Simulation summary

| Compound | Space group | Case | Functional | Remark | Result |
|---|---|---|---|---|---|
| N1 Ti1 Zr1 | C2/m | (001) slab, thickness t = 19.7 Å | HSE12s | - | WF 3.77 eV |
| Mg2Ga | P-62m | Sn substituting for Mg (13-fold site), 1 in 18 | PET-OMat-S (machine-learned potential) | - | substitution energy E<sub>sub</sub> 0.26 eV |
| Al2 Ca1 O4 | P2<sub>1</sub>/m | Re<sub>Al</sub> (site 1 of 2), site fraction 1/8 | r2SCAN meta-GGA | doubtful | substitution energy E<sub>sub</sub> 7.16 eV |
| Cu5 Ge1 Pt4 | P-1 | - | DFT (PBEsol) | without LO-TO splitting | top zone-centre optical mode 233 cm^-1 |
| Ge6 Hf2 Ta1 | C222 | - | PET-OMAD-S (machine-learned potential) | - | ΔE<sub>f</sub> -0.46 eV atom⁻¹ |
| Cs4 O5 Sb2 | Cm | - | SCAN+rVV10 | doubtful | direction-averaged hole mass m<sub>h</sub> (harmonic mean) 2.053 m0 |
| ordered CdS<sub>0.5</sub>Se<sub>0.5</sub> | P-4m2 | neutral S<sub>Se</sub>, supercell of 32 atoms | HSEsol | - | calculated largest gap near E<sub>F</sub> 1.577 eV; calculated energy gap between occupied and unoccupied states 1.577 eV |
| Ba4Ag2O | P21/m | - | r2SCAN+rVV10 | doubtful: it includes the strain energy of another functional's geometry | ΔE<sub>f</sub> -0.90 eV atom⁻¹ |
| ordered Al<sub>0.25</sub>Ga<sub>0.75</sub>SnTe | Pm | - | rVV10 | - | ρ 5.008 g/cc; avg. NN distance r<sub>NN</sub> 2.712 angstrom; lattice constant a 7.592 angstrom; b-axis length 4.388 angstrom; lattice constant c 12.42 angstrom; conventional unit cell angle β 101.7 deg |
| Au5 Ca1 La4 | P4/mmm | (101) slab, thickness t = 10.8 Å | mTASK | - | D(E) averaged from about 0.2 eV below to about 0.2 eV above E<sub>F</sub> 0.587 states/eV per atom |
| KCaBiI6 | P312 | (11-20) surface, 11.8 Å film | r2SCAN meta-GGA | - | ionization potential 6.40 eV |
| ilmenite ZnSnO<sub>3</sub> | - | (10-11) slab, thickness t = 13.1 Å | vdW-DF-C09 | - | ionization potential 6.69 eV |